Computed values

r2SCAN gives NbPdP2 [Pnma] a L* (CIELAB colour) of 75, a CIELAB a* of 2, a b* of 1 and a chroma (C*ab) of 2.